First-principles data

With hybrid DFT (HSE06), we obtain for a pair made of a F dopant on an O site and a Si dopant on a La site in hexagonal lanthanum oxide (charge +1, spin 1/2, on the O site with 6 La at a mean 2.73 Å, about C1 symmetry, nucleus: F with 5 La at 2.55 to 2.89 Å, part of the defect, 2.73 Å from the atom with the most spin) (remark: this charge is never the stable one; the cell is far too small for this state; in a test radical the isotropic part was over 25% off the all-electron value) a principal value of A(¹⁹F) with the smallest magnitude of 1.50 MHz, a ¹⁹F principal hyperfine coupling constant (intermediate in magnitude) of 2.68 MHz, a largest-magnitude principal value of the ¹⁹F hyperfine tensor of 2.89 MHz and a core contribution to the ¹⁹F Fermi-contact hyperfine coupling of 0.07 MHz.